{"formula": "gaseous MnS2", "case": "name: manganese disulfide", "xc": "ωB97X-D3(BJ)", "Hirshfeld atomic charge of Mn [e]": 0.43, "Hirshfeld charge q(S) per atom [e]": -0.22, "spin population (Hirshfeld) of the manganese atom": 4.50, "Hirshfeld spin density on each sulfur atom": -0.75}
{"formula": "Ni in place of one Si atom 2.1 Å below the Ru/Si-terminated CsCl-type RuSi(110) surface", "xc": "RPBE on rescaled rev-vdW-DF2 geometries", "remark": "the same calculation in rev-vdW-DF2 missed its lab check on pure metals", "formation energy of substitutional Ni with respect to elemental solid Si and ferromagnetic bulk Ni [eV]": 1.34, "impurity segregation energy, E(this site) − E(same site type 4.2 Å deep) [eV]": -0.03}
{"formula": "Ge(100) slab with H surface coverage of 6.3 atoms per square nanometre, built from the bare p(2×2) surface with buckled dimers", "case": "surface unit cell of 1.28 nm²", "xc": "HSE06//r2SCAN+rVV10", "remark": "r2SCAN+rVV10 missed its lab check on level shifts", "surface-modification-induced change in vacuum level relative to the electrostatic potential at the slab center [eV]": -0.15}
{"formula": "gaseous Zr(O)H2", "case": "name: dihydridooxozirconium", "xc": "binary-encounter-Bethe (BEB) theory on Hartree-Fock orbitals with an ωB97M-V threshold", "remark": "not checked against measurements; Hartree-Fock's electronic state may differ from DFT's", "peak total electron-impact ionisation cross-section [Å²]": 6.97, "peak position of the electron-impact ionization cross section [eV]": 72}
{"formula": "RuAl intermetallic", "sg": "Pm-3m", "case": "(320) slab, unreconstructed, vicinal to (110), most stable step-edge termination (PBEsol, mid-range chemical potentials), lowest-coordinated atom 8-fold Al, excess of 0.5 Al atoms per period relative to bulk plus terraces", "xc": "RPBE on rescaled PBEsol geometries", "remark": "not checked against measurements", "workfunction [eV]": 4.35}
{"formula": "N–Cs pair (neutral atoms, isolated)", "case": "lowest-lying state found, measured from the free-atom dissociation limit", "xc": "scalar-relativistic PBE0", "remark": "not checked against measurements", "interatomic potential at 1.8 Å [eV]": 0.630, "interatomic potential at 2 Å [eV]": -0.269, "interatomic potential at 2.2 Å [eV]": -1.019}
{"formula": "amorphous InGaZnO4 surface bearing 6.9 OH groups per nm²", "case": "full inhibitor layer of (dimethylamino)trimethylsilane (bound by SiMe3(NMe2) + H* → SiC3H9* + C2H7N), 1.16 nm² slab cell, inhibitor loading 3.4 molecules/nm²", "xc": "HSE06-D3(BJ)//r2SCAN+rVV10", "remark": "r2SCAN+rVV10 missed its lab check on layers' densities and losses; one patch of a glass that a learned potential made; the slab has a lower form", "average energy change of the reaction per molecule [eV]": -0.97, "reaction energy for re-adsorption of the most weakly bound molecule [eV]": -0.66}
{"formula": "otherwise H-saturated Si(001)(2×1)", "case": "reaction CH3* + H* → CH4(g) (recombinative desorption) at neighbouring atoms of two dimers in one row (Ge-CH3 and Ge-H), surface cell area 2.36 nm²", "xc": "transition-state theory on rev-vdW-DF2//r2SCAN+rVV10", "remark": "r2SCAN+rVV10 missed its lab check on barriers; a state with two lone dangling bonds may have a lower, spin-polarized form", "log10(k/s⁻¹) from the start of the reaction path at 400 °C": -3.3, "log10(k/s⁻¹) from the start of the reaction path at 600 °C": 0.5, "log10(k/s⁻¹) from the start of the reaction path at 800 °C": 2.9, "log10(k/s⁻¹) from the start of the reaction path at 1000 °C": 4.5}